DFT results

crystal, case, method, remark, result
*RuO(OH) + *H → *RuO + *H₂O on Ru(101̄1), -, optB88-vdW//rev-vdW-DF2, this method puts whole depositions too far uphill, ΔE_rxn (species adsorbed separately) 0.94 eV
the reaction SiH2N(C(CH3)(NCH3))(CH3)* → SiHN(C(CH3)(NCH3))(CH3)* + H* on Sc/Si-terminated ScSi(010) (axes c < a < b), -, rev-vdW-DF2, not checked against measurements; the program warned about an electronic state, ΔE_rxn (species adsorbed separately) -0.26 eV
the reaction SiHCl3* → SiCl3* + H* on Mo(110), -, optB88-vdW//rev-vdW-DF2, not checked against measurements, ΔE_rxn (species adsorbed separately) -2.04 eV
surface reaction CO(ads) → C(ads) + O(ads) on Ir(211) with 3.7 preadsorbed O atoms per nm², lateral cell area: 1.09 nm², r2SCAN+rVV10//rev-vdW-DF2, not checked against measurements, ΔE_rxn (species adsorbed separately) 1.92 eV
the reaction CuO(iPr-amd)* → Cu(iPr-amd)* + O* on Cu(111), "iPr-amd: N,N'-diisopropylacetamidinate", rev-vdW-DF2, this method puts whole depositions too far uphill, ΔE_rxn (species adsorbed separately) 0.48 eV
SiHBr₃_ads → SiBr₃_ads + H_ads on silicon-terminated TaSi₂(101̄2), -, RPBE//rev-vdW-DF2, not checked against measurements, ΔE_rxn (species adsorbed separately) -0.59 eV
methylated amorphous SiO₂ with 2.8 × 10¹⁴ Si-CH₃/cm² and 1.4 × 10¹⁴ OH/cm² (SiOCH model), "reaction O-H* + Ru(tmm)(CO)3 → O-Ru(CO)3(tmm·H)* (Ru(tmm)(CO)3 = tricarbonyl(trimethylenemethane)ruthenium) at a full inhibitor layer of 1,3-dimethylimidazol-2-ylidene (bound by IMe + H* → C5H9N2*; 0.7 per nm²), slab cell with a surface area of 1.45 nm²", r2SCAN+rVV10, not checked against measurements; one patch of a glass that a learned potential made; the slab may have a lower form, energy of the adsorbed products relative to the separated reactants -0.51 eV
"hydroxylated monoclinic ZrO2(-111), with 4.5 bridging OH per nm²", "reaction [C4H10O3P]H* + MoO2Cl2 → [C4H10O3P]MoO2Cl* + HCl at a full inhibitor layer of butylphosphonic acid (bound by BuPO3H2 + OH* → PC4H10O3* + H2O; 4.5 per nm²), 1.33 nm² cell", rev-vdW-DF2//r2SCAN+rVV10, not checked against measurements; a chelated product may be lower; the reference layer relaxed to a lower form, energy of the adsorbed products relative to the separated reactants -0.11 eV